Calculated properties

the reaction CH3* → CH2* + H* on Ni-terminated δ-Ni2Si(100) (axes b < a < c) precovered with 7.6 CH3 per nm², 1.05 nm² cell; r2SCAN+rVV10//rev-vdW-DF2 (remark: not checked against measurements; the layer rearranges into a higher form than its reference, and a lower one may exist; the search may have missed a lower arrangement of the layer); ΔrE for separately adsorbed species: 0.26 eV
non-crystalline In-Zn oxide of metal composition In:Zn = 1:2, Zn atom (bonded to 4 O; 3.42 Å from the defect) at an O vacancy (charge 0; the missing O was bonded to 4 Zn; nearest metals Zn at 1.4 Å, Zn at 1.6 Å, Zn at 1.7 Å, Zn at 2.3 Å and Zn at 3.1 Å); r2SCAN (remark: not checked against measurements; a learned potential made the glass; with the core hole its sign may differ); ΔEB(Zn 1s, initial state) with respect to the pristine-film Zn average: -0.19 eV; initial-state Zn 1s core-level shift (CLS) from the same atom's binding energy in the pristine structure: 0.09 eV
non-crystalline In–Ga–Zn oxide with [In]:[Ga]:[Zn] = 1:1:4, Zn atom (bonded to 4 O; 3.93 Å from the defect) at interstitial H (charge +1; as a hydroxyl; nearest metals Zn at 2.4 Å, Zn at 2.5 Å, Zn at 2.5 Å, Zn at 2.7 Å and In at 3.2 Å); r2SCAN (remark: not checked against measurements; a learned potential made the glass; without the cell's charged background, about 0.2 eV higher per unit of positive charge; with the core hole its sign may differ); ΔEB(Zn 1s, initial state) with respect to the pristine-film Zn average: 0.08 eV; initial-state Zn 1s core-level shift (CLS) from the same atom's binding energy in the pristine structure: 0.30 eV
InGaZnO₄ glass, reaction Ga-O + CH3OH → Ga-OCH3 + H-O of one molecule with one Ga-O bond, on average for 3 bonds taken as representative; r2SCAN on r2SCAN+rVV10 geometries (remark: the same calculation in r2SCAN+rVV10 missed its lab check on reaction energies; a learned potential made the glass; the search is unsure in glasses with a metal; many such bonds gave no path; at some sites the attacked bond doesn't fully break; at some sites it includes a lasting rearrangement of the glass); energy change on reaction, starting from the free gas and the gas-free glass (negative when favoured): 2.24 eV
Ru (P63/mmc), ordered alloy with V on 1 of 16 Ru sites, neutral Ru15V cell of symmetry P-6m2, in tension along [0001], other stresses relaxed; RPBE (remark: not checked against measurements; earlier instabilities weren't tested; the pure host has one before its peak); ideal tensile strength (first maximum of the true stress): 37.4 GPa; nominal tensile strain at the stress maximum: 11.2 %; relative change in theoretical tensile strength σth vs. the pure host: -6.0 %
c-silicon, defect pair of the nickel interstitial and indium at a substitutional site, total magnetic moment 1 μB for q = 0 and 0 μB for q = -1, metastable configuration at q = -1; HISS (remark: such values missed their lab check); lattice relaxation energy in charge state 0, starting from the relaxed structure of charge state -1: 0.11 eV; Huang–Rhys factor in charge state 0, starting from the geometry of charge state -1: 5.1; effective phonon frequency ħΩ for charge state 0 in the 0/-1 configuration coordinate diagram: 22 meV; lattice relaxation energy in charge state -1, starting from the relaxed structure of charge state 0: 0.11 eV; Huang–Rhys factor in charge state -1, starting from the geometry of charge state 0: 4.8; effective phonon frequency ħΩ for charge state -1 in the 0/-1 configuration coordinate diagram: 23 meV
HfO₂ (amorphous, 6.7 surface OH per nm²), N atom (in C6H17HfN2O; bonded to 2 C and Hf; one of 2 alike) of the adsorbed product of the step O-Hf(NEtMe)3* + H2O → O-Hf(NEtMe)2(OH)* + HNEtMe (earlier: Hf(NEtMe)4 binds at O-H and loses NEtMe as HNEtMe), surface concentration Γ = 0.84 nm⁻²; PBEsol ΔSCF on r2SCAN+rVV10 geometries (remark: not checked against measurements; one small patch, and a learned potential made the glass; the product may have lower forms); XPS chemical shift of N 1s referenced to N bonded to 2 C and one Hf in TEMAHf vapor: -1.09 eV
transition state no. 3 for Si-N bond cleavage of the silicon nitride cluster model SiF₃-N(SiH₃)₂ by aqueous H₃O⁺-assisted acid hydrolysis, 2 further explicit waters, etchant at 1 mol/L, associative path; at this point: H transfer; B3LYP-D4/C-PCM; Si–N distance to the leaving group: 1.980 Å; imaginary frequency (absolute value): 371 cm^-1
chlorinated rutile TiO2(110), with 2.6 terminal Cl and 2.6 bridging Cl per nm², surface Ti atom (bonded to 5 O, and to Br of the adsorbate; 2.4 Å below the adsorbate-free surface's top heavy atom) beside reacted HBr (split into Br (on Ti) and H (on O)), surface concentration Γ = 0.87 nm⁻²; r2SCAN ΔSCF on r2SCAN+rVV10 geometries (remark: its lab check passed, but had no case like this; the substrate's Ti line converged slowly; other products may be lower; less sure, as electrons probably drifted into a level that the hole pulls down; less sure for a transition metal in a compound); Ti 2p3/2 CLS relative to the substrate component: -0.13 eV; final-state term of ΔEB(Ti 2p3/2) relative to the substrate peak: -0.07 eV
non-crystalline In–Ga–Zn oxide with [In]:[Ga]:[Zn] = 1:4:1, O atom (bonded to 2 Ga and 1 Zn; to 2 Ga and 2 Zn without the defect; 2.93 Å from the defect) at an O vacancy holding two H (charge 0; as two H on metals; the missing O was bonded to 1 In, 1 Ga and 1 Zn; nearest metals Zn at 2.1 Å, Ga at 2.2 Å, In at 2.6 Å, Ga at 2.8 Å and Zn at 3.1 Å); r2SCAN (remark: not checked against measurements; a learned potential made the glass; with the core hole its sign may differ); ΔEB(O 1s, initial state) with respect to the pristine-film O average: 0.35 eV; initial-state O 1s core-level shift (CLS) from the same atom's binding energy in the pristine structure: 0.00 eV
non-crystalline In-Ga oxide of metal composition In:Ga = 1:2, O atom (bonded to 1 In and 2 Ga; to 2 In and 1 Ga without the defect; 1.58 Å from the defect) at an O vacancy (charge +2; the missing O was bonded to 1 In and 3 Ga; nearest metals Ga at 1.8 Å, Ga at 2.3 Å, In at 2.8 Å, Ga at 3.2 Å and Ga at 3.5 Å); r2SCAN (remark: such values missed their lab check; a learned potential made the glass); NQCC C_Q for ¹⁷O: 6.46 MHz; asymmetry parameter η of the electric field gradient tensor: 0.61
parallel bilayer of H-WTe2 on PtS2 in AbC BcB stacking, stacking sequence read from the bottom up, capital letters denote anions, lattice-matched by strain; rev-vdW-DF2 with spin-orbit coupling (remark: not checked against measurements); valence-band maximum (VBM) at K vs. vacuum above the slab: -4.691 eV; fraction of the VBM state localized on layer 1 from the bottom: 7 %; fraction of the VBM state localized on layer 2 from the bottom: 93 %; conduction band minimum at 0.70 of the way along Γ–K relative to the top vacuum level: -4.406 eV; proportion of the conduction-band-edge state localised in layer 1 from the bottom: 90 %; proportion of the conduction-band-edge state localised in layer 2 from the bottom: 10 %
bare hexagonal La2O3(0001), C atom (in C4F3; bonded to 2 C and F) of reacted hexafluorobutadiene (split into 3 × F (on La) and C4F3 (on La and O)), coverage 0.83 per nm²; r2SCAN ΔSCF on r2SCAN+rVV10 geometries (remark: not checked against measurements; other products may be lower; a little less sure, as it converged slowly); C 1s ΔBE relative to C bonded to 2 C and F in the isolated gas-phase C₄F₆ molecule: -1.86 eV; final-state (screening) part of the C 1s shift (relative to C bonded to 2 C and F in gaseous C4F6): -1.50 eV
ordered In₀.₅Ga₀.₅As, primary Ga recoil, CuAu-ordered zinc blende, PKA bonded to 4 As, 144-atom supercell, 0 K, recoil ≈3° off [-1-1-1], 68° from the nearest bond direction, impact parameter 2.2 Å to the In atom 3.5 Å ahead, single trajectory at E_PKA = 7.57 eV; HSE06 on r2SCAN geometries (remark: not checked against measurements); stored defect energy after relaxation: 4.89 eV
Si dangling bond with two Si and one O back bonds near the Si(001)/HfO₂ interface, 0.4 Å into the Si from interface 1, the upper (001) face of Si against HfO2, total charge 0, reaction: Si• + NH3 → Si-NH2 + H; LC-ωPBE (remark: one path at one site in one model; the bonds that change differ from those named; the released atom ends up bonded, not free; the products have a lower arrangement; not checked against measurements); reverse barrier: 0.56 eV
CH₃C(CH₂)N* → CH₃CN* + CH₂* on N-precovered, Si-terminated CoSi₂(111) (5.4 N/nm²), simulation cell of 1.12 nm² in the surface plane; harmonic transition-state theory on rev-vdW-DF2 (remark: this method missed its lab check on clean surfaces' barriers; the surface itself rearranges; the layer rearranges into a lower form than its reference; the layer has a lower arrangement that the search missed; the barrier may be too high, as the path starts above the reactants' lowest state; may include a further rebuilding of the surface; the layer is metastable); log10 of the reverse rate coefficient in s⁻¹ per surface site at 300 °C, for unit coverages of the reacting species: 1.9
4H-silicon carbide (P6₃mc), defect pair of an oxygen substitutional on carbon and a boron substitutional on silicon, 4H polytype, charge 0, Cs symmetry, atom: the defect's B, with 3 C as neighbours; r2SCAN; Einstein wavenumber ν̃_E in the stiffest direction with the remaining atoms held fixed: 737 cm^-1; single-atom vibrational frequency along the axis of intermediate stiffness with all other atoms frozen: 728 cm^-1; ν̃_E (softest axis, all other atoms fixed): 473 cm^-1
the aqueous cleavage of the Ge-O bond of GeF3-OGe(OH)3 (a cluster model of GeO2) by HF with H3O⁺, 3 further explicit waters, etchant at 1 mol/L, its parts already together, associative path; PBE0-D3(BJ)/SMD//B3LYP-D4 (remark: this method missed its lab check); ΔGRC relative to isolated reactants (T = 25 °C): 22.6 kJ mol⁻¹
NO adsorbed on the Ir(111) surface with 1.9 preadsorbed EtCp ligands per nm², simulation cell of 1.61 nm² in the surface plane; rev-vdW-DF2 (remark: this method missed its lab check on clean surfaces; the layer rearranges into a lower form than its reference); adsorption energy ΔE_ads (exothermic negative): -2.32 eV
amorphous In-Ga-Zn oxide (In:Ga:Zn = 3:2:1), In atom (bonded to 5 O; 3.59 Å from the defect) at interstitial H (charge +1; as a hydroxyl; nearest metals Zn at 2.4 Å, Ga at 2.5 Å, Zn at 2.5 Å, In at 2.9 Å and In at 3.1 Å); r2SCAN (remark: not checked against measurements; a learned potential made the glass; without the cell's charged background, about 0.2 eV higher per unit of positive charge; with the core hole its sign may differ); ΔEB(In 1s, initial state) with respect to the pristine-film In average: 0.45 eV; initial-state In 1s core-level shift (CLS) from the same atom's binding energy in the pristine structure: 0.19 eV
Mo3Si (Pm-3n), N trapped at a vacancy of Mo; RPBE on rescaled r2SCAN geometries (remark: not checked against measurements); log10 of the vacancy-to-host-atom ratio at which half of the nitrogen is trapped at 100 °C: -22.8; log10 of the vacancy-to-host-atom ratio at which half of the nitrogen is trapped at 400 °C: -12.9; log10 of the vacancy-to-host-atom ratio at which half of the nitrogen is trapped at 800 °C: -8.3
non-crystalline In-Zn oxide of metal composition In:Zn = 1:5, O atom (bonded to 4 Zn; 2.88 Å from the defect) at an O vacancy holding two H (charge +2; as one H on metal and a hydroxyl; the missing O was bonded to 4 Zn; nearest metals Zn at 1.7 Å, Zn at 2.0 Å, Zn at 2.2 Å, Zn at 2.6 Å and In at 3.1 Å); r2SCAN (remark: not checked against measurements; a learned potential made the glass; includes a lasting rearrangement of the glass; without the cell's charged background, about 0.2 eV higher per unit of positive charge; with the core hole its sign may differ); ΔEB(O 1s, initial state) with respect to the pristine-film O average: 0.24 eV; initial-state O 1s core-level shift (CLS) from the same atom's binding energy in the pristine structure: -0.04 eV
the reaction HCHO* → CH2* + O* on Rh(111) precovered with 6.0 Cl per nm², 1.01 nm² cell; RPBE//rev-vdW-DF2 (remark: not checked against measurements); ΔrE for separately adsorbed species: 0.36 eV
adsorbate-free GaP(110), etch step (*P)2(*PF)GaF → the surface without it + GaF(g) (GaF leaving; once the site has reacted with 1 F2), lateral cell area of 1.25 nm²; r2SCAN+rVV10 (remark: not checked against measurements; it's only for a move to another site); reaction energy excluding product desorption: 1.95 eV
non-crystalline In–Ga–Zn oxide with [In]:[Ga]:[Zn] = 2:3:1, Ga atom (with a share of the trapped electrons; neighbours O at 1.86, 1.90 and 1.93 Å; nearest metal In at 2.69 Å; 4.2 Å from the defect) at an O vacancy holding one H (charge -1; as H on metal; the missing O was bonded to 1 In, 1 Ga and 2 Zn; nearest metals Zn at 1.8 Å, Zn at 1.9 Å, Ga at 2.1 Å, In at 2.4 Å and In at 3.4 Å); r2SCAN ΔSCF (remark: not checked against measurements; a learned potential made the glass; metals trap two of the electrons, and in HSE06 such forms are almost never as stable as charge +1; without the cell's charged background, about 0.2 eV higher per unit of positive charge); core-electron binding energy shift ΔCEBE of Ga 2p from the Ga mean in the defect-free film: -0.61 eV
insertion AlCl₃(g) + GeH₂(g) → Al(GeH₂Cl)Cl₂(g); ωB97M-V//ωB97X-D3(BJ) (remark: this method missed its lab check on activation energies); H(TS) − ΣH(isolated starting reactants) at 298 K for step 2 of 2 on the singlet path: -95.8 kJ mol⁻¹
gas-phase dissociative ionization e⁻ + Pt(OH)(dmap) → Pt(OH) + dmap⁺ (rearranged) + 2 e⁻, dmap: 1-dimethylamino-2-propoxo; r2SCAN-D4//ωB97X-D3(BJ) (remark: not checked against measurements); 0 K thermochemical limit for the reaction: 8.59 eV
gaseous AlH2(iPr), name: dihydrido(isopropyl)aluminium; binary-encounter-Bethe (BEB) theory on G0W0 levels//ωB97X-D3(BJ) (remark: not checked against measurements); electron kinetic energy at the ionisation cross-section peak (E_peak): 66 eV
hydroxylated α-Al₂O₃(0001) slab carrying 15.3 bridging OH groups per square nanometer of surface, C atom (in a molecule with no bond to the surface; bonded to 3 H and C) of intact adsorbed BuPO3H2, surface concentration Γ = 0.73 nm⁻²; r2SCAN ΔSCF on r2SCAN+rVV10 geometries (remark: its lab check passed, but had no case like this); C 1s BE (vs. E_vac of the adsorbate-free surface, one-point calibration to experiment): 289.81 eV
TiC (titanium carbide) (Fm-3m), F bound to the Ti vacancy, F coordinated by 5 Ti and 2 C, host C displaced from the lattice sites; r2SCAN (remark: rough, from a coarse k-mesh); relaxation volume: -0.6 Å3
pseudomorphic Al₀.₂₅Ga₀.₇₅N/GaN(0001), Ga atom (bonded to 3 N at 1.95 to 2.00 Å; 1.9 Å from the defect's centre; 3.5 Å into the GaN from the interface at the Ga face (0001) of GaN) at an N vacancy (charge 0; spin moment 1 μB; 4.2 Å into the GaN from the interface at the Ga face (0001) of GaN) in a stack; r2SCAN ΔSCF on HSE06 geometries (remark: atoms' shifts narrowly missed their lab check; one small model of the interface; the alloy is an ordered stand-in; the mean of any spin-split line); Ga 2p CLS vs. the mean BE in the defect-free GaN interior: -0.22 eV
monoclinic ZrO2 (P21/c), interstitial O next to interstitial O, charge +1, at a 3-fold site of O, C1 symmetry, local vibrational mode: the highest of 2, mainly a stretch of O-O; PBEsol at r2SCAN's lattice (remark: its lab check passed, but had no case like this); mode frequency (harmonic): 933 cm^-1